cobalt (Co) [No. 225], He–vacancy complex, FM, He coordinated by 12 Co / PBEsol on rescaled RPBE geometries (remark: not checked against measurements) / Eb of interstitial He to the vacancy (no ZPE, Eb > 0 for attraction) 2.48 eV / He–vacancy binding energy (relative to interstitial He, positive for attraction, including RPBE zero-point energy) 2.50 eV
zirconium disilicide (ZrSi2) [No. 63], one He atom captured by the Si monovacancy, most stable Si vacancy site, He with 4 Zr and 6 Si neighbors / r2SCAN+rVV10 on rescaled r2SCAN geometries (remark: not checked against measurements) / Eb of interstitial He to the vacancy (no ZPE, Eb > 0 for attraction) 1.81 eV / vacancy trap binding energy for the helium interstitial (attraction positive, r2SCAN ZPVE included) 1.87 eV
Ru2Al3 [No. 139], one He atom captured by the Al monovacancy, minimum-energy V_Al site, local environment of He: 9 Al, 5 Ru / PBEsol on rescaled r2SCAN geometries (remark: not checked against measurements) / Eb of interstitial He to the vacancy (no ZPE, Eb > 0 for attraction) 2.50 eV / vacancy trap binding energy for the helium interstitial (attraction positive, r2SCAN ZPVE included) 2.52 eV
molybdenum mononitride (MoN) [No. 62], one He atom captured by the Mo monovacancy, He with 6 N and 4 Mo neighbors / r²SCAN (remark: not checked against measurements) / Eb of interstitial He to the vacancy (no ZPE, Eb > 0 for attraction) 3.03 eV / Eb of interstitial He to the vacancy (with ZPE, Eb > 0 for attraction) 3.08 eV
trinickel silicide (Ni3Si) [No. 221], one He atom captured by the Si monovacancy, helium with 12 Ni in its first coordination shell / RPBE on rescaled r2SCAN geometries (remark: not checked against measurements) / Eb of interstitial He to the vacancy (no ZPE, Eb > 0 for attraction) 3.39 eV / vacancy trap binding energy for the helium interstitial (attraction positive, r2SCAN ZPVE included) 3.42 eV